Simulation summary

Compound  Symmetry  Functional  Elastic modulus C44 [GPa]  Voigt-Reuss-Hill Poisson ratio ν_VRH
hexagonal intermetallic Ru₉Ir  P6̄m2  DFT-PBEsol  196.1  0.250